Calculated properties

DFT (PBE) run on perovskite SnBaO3, Rb substitutional on Ba, substituted fraction x = 1/7 finished: computed widest gap near the Fermi level = 0.539 eV, computed gap between filled and empty levels = 0.000 eV [measured: undoped SnBaO3 (perovskite, Pm-3m): band gap 3.1 eV]
PBE0@PBE run on MgZnAl4O8 (I-4m2) finished: computed widest gap near the Fermi level = 7.136 eV, computed gap between filled and empty levels = 7.136 eV
r2SCAN meta-GGA run on orthorhombic ordered Ga0.75Al0.25As (Amm2, no. 38), Si substitutional on Al, substituted fraction x = 1/4 finished: computed widest gap near the Fermi level = 0.846 eV, computed gap between filled and empty levels = 0.000 eV [measured: Ga0.75Al0.25As (alloy, F-43m): band gap 1.81 eV (film, 300 K, direct, reflectivity)]
HSE06 hybrid DFT run on cubic ordered Sc0.25Al0.75N (Pm-3m, no. 221) finished: computed widest gap near the Fermi level = 3.466 eV, computed gap between filled and empty levels = 3.466 eV
DFT (PBEsol) run on chalcopyrite CuGaS2 (I-42d) finished: computed widest gap near the Fermi level = 0.803 eV, computed gap between filled and empty levels = 0.803 eV [measured: band gap 2.5 eV (chalcopyrite, 298 K, direct)]
DFT-LDA run on Al2AsSb (R3m), Zn substituting for Al (next to 3 As and 1 Sb), 1 in 14 finished: computed widest gap near the Fermi level = 0.574 eV, computed gap between filled and empty levels = 0.000 eV
DFT (PBEsol) run on α-cristobalite GeO2, Ga substitutional on Ge, with 12.5% gallium finished: computed widest gap near the Fermi level = 3.273 eV, computed gap between filled and empty levels = 0.000 eV [measured: undoped GeO2 (rutile, P42/mnm): band gap 4.68 eV]
DFT (PBEsol) run on β-Si3N4 (P63/m, no. 176), neutral interstitial O atom, calculated in a cell of 28 atoms finished: computed widest gap near the Fermi level = 3.474 eV, computed gap between filled and empty levels = 3.474 eV [measured: undoped Si3N4 (amorphous): band gap 5.0 eV (298 K)]
PBE0@PBE run on trigonal HfSSe (P3m1, no. 156), neutral Hf vacancy, calculated in a cell of 27 atoms finished: computed widest gap near the Fermi level = 2.439 eV, computed gap between filled and empty levels = 2.439 eV
GFN1-xTB (tight binding) run on monoclinic B12P6As3BiSb2 (Pm, no. 6) finished: computed widest gap near the Fermi level = 1.107 eV, computed gap between filled and empty levels = 1.107 eV
B3LYP run on orthorhombic Ag2O3 (Fdd2, no. 43) finished: computed widest gap near the Fermi level = 2.127 eV, computed gap between filled and empty levels = 2.127 eV
HSE06@PBE run on triclinic ordered Hf0.25Zr0.75O2 (P1, no. 1), neutral Hf antisite on the Zr site (site 3 of 3), calculated in a cell of 36 atoms finished: computed widest gap near the Fermi level = 5.640 eV, computed gap between filled and empty levels = 5.640 eV